Au3Sb2(11-20) in R-3m (4.0 Å thick film) was studied in DFT (LDA), where its work function φ equals 4.9 eV.
Within hybrid DFT (HSE06), NbPt2Pd6(100) in C2/m (11.1 Å thick film) is found to have a work function φ of 4.7 eV.
NiSn(10-11) in P6/mmm (8.3 Å thick film) was studied in r2SCAN+rVV10, where its work function φ equals 4.8 eV.
Within HSE12s+SOC, LaSc2Al3(110) in P4/mmm (7.3 Å thick film) is found to have a work function φ of 3.6 eV.
YGeBi(001) in Cmcm (8.3 Å thick film) was studied in HISS, where its work function φ equals 3.8 eV.
Within HISS, MgTi4N5(001) in Immm (22.4 Å thick film) is found to have a work function φ of 3.1 eV.
Within hybrid DFT (HSE06), Sc5CuZn4(101) in P4/mmm (9.6 Å thick film) is found to have a work function φ of 3.5 eV.
ordered FeGe0.5Si0.5(110) in P4/mmm (5.9 Å thick film) was studied in DFT (r2SCAN) (remark: doubtful), where its work function φ equals 4.4 eV.
Within optB88-vdW, a (110) film of MgIr4 (about 13 Å thick ({210} on the underlying cubic axes), with Pt for the outermost Ir) is found to have a work function φ of 5.1 eV.
Within DFT (r2SCAN), Pd2AuAg2In2(100) in C2/m (4.6 Å thick film) (remark: doubtful) is found to have a work function φ of 4.2 eV.
Within hybrid DFT (HSE06), a film, in (110) orientation, of NbWMo (~8 Å thick ({10-10} of the parent hexagonal lattice)) is found to have a work function φ of 4.0 eV.
Within DFT (PBEsol), a film, in (100) orientation, of Ca2AlF8 (slab thickness of about 13 Å, indexed in the ordered cell, Ca atoms nearest the surface replaced with Sr) is found to have a work function φ of 6.7 eV.
A sheet of ScHCl in R-3m (2 layers) was studied in rVV10, where its work function φ equals 4.0 eV.
Within DFT (PBEsol), Nb4Mo(110) in I4/m (5.1 Å thick film) is found to have a work function φ of 4.0 eV.
Within DFT (r2SCAN), the (010) surface of Y2Ni2Sn in Immm (8.3 Å film) is found to have a work function φ of 3.9 eV.
Within DFT (r2SCAN), orthorhombic RhGe(001) (9.7 Å thick film) is found to have a work function φ of 4.6 eV.
Within TASK, Ta3Ru(110) in Fm-3m (9.0 Å thick film) is found to have a work function φ of 4.3 eV.
Pt4Ag(0001) in R-3m (11.6 Å thick film) was studied in DFT (r2SCAN), where its work function φ equals 5.8 eV.
Ni7Ge2Si(100) in I4/mmm (7.2 Å thick film) was studied in r2SCAN+rVV10, where its work function φ equals 4.7 eV.
Within DFT (PBEsol), the (010) surface of Ta5Pd in Cmmm (13.5 Å film) is found to have a work function φ of 4.8 eV.
Within hybrid DFT (HSE06), TiV5(100) in Cmmm (6.5 Å thick film) is found to have a work function φ of 5.0 eV.
Within hybrid DFT (HSE06), Te incorporated on the S sublattice (TeS) (next to 3 Sn) in a sheet of TaSn2S4Se2 (on 1 of 12 sublattice sites) (remark: doubtful) is found to have a work function φ of 5.4 eV.
Within DFT (LDA), a film, in (0001) orientation, of Co3Pd (approx. thickness 8 Å, Cu instead of the outermost Pd) is found to have a work function φ of 5.1 eV.
Within DFT (r2SCAN), Y3ZnN(100) in Cmcm (7.0 Å thick film) is found to have a work function φ of 2.5 eV.
Within HSE12s, CoNi2Cu(110) in P4/mmm (3.5 Å thick film) (remark: doubtful: the run may have ended in a false, metastable or unconverged electronic or spin state) is found to have a work function φ of 4.4 eV.
Within r2SCAN+SOC, the (10-10) surface of Zr3Ir2PdAl3 in P-62m (12.3 Å film) is found to have a work function φ of 4.0 eV.
Within PBEsol+D3(BJ), a two-dimensional structure of GeSeTe in C2/m (1L) is found to have a work function φ of 4.7 eV.
TiS(11-20) in P6_3/mmc (8.0 Å thick film) was studied in DFT (r2SCAN), where its work function φ equals 3.7 eV.
CuZnBi(110) in F-43m (4.4 Å thick film) was studied in HISS, where its work function φ equals 3.4 eV.
Within r2SCAN+rVV10, a neutral In-site vacancy (VIn) (site 3 of 8) in a sheet of ordered InSe0.75S0.25 (32-atom supercell) (remark: doubtful) is found to have a work function φ of 5.8 eV.
Within DFT (LDA), Sc2Zr3N4(10-10) in P-3m1 (11.1 Å thick film) is found to have a work function φ of 3.7 eV.
Within DFT (PBEsol), the (101) surface of Mn3Si4 in I4/mmm (8.5 Å film) is found to have a work function φ of 4.5 eV.